Simulation summary

Q: What does DFT (r2SCAN) give for PtO(PO4) (C2/c, #15)?
A: The 400–700 nm absorption cross section per volume of a sphere in water in the small-particle limit is 4.2 μm²/μm³ and the 700–1350 nm absorption cross section per volume of a sphere in water in the small-particle limit is 13 μm²/μm³.

Task: estimate the r²SCAN+rVV10 result for TlNbO3 (R-3, #148).
Answer: electron eff. mass (ab plane) 0.86 m_0 and conduction-band effective mass along c 5.3 m_0

Task: estimate the DFT (r2SCAN) result for YMnFe (Imma, #74).
Answer: average Bader charge of Y 1.41 e, average Bader charge of Mn -0.54 e and average Bader charge of Fe -0.87 e

Q: What does r²SCAN+U+rVV10 give for CsTiGeI6 (C2, #5)?
A: The E_form is -0.9 eV atom⁻¹.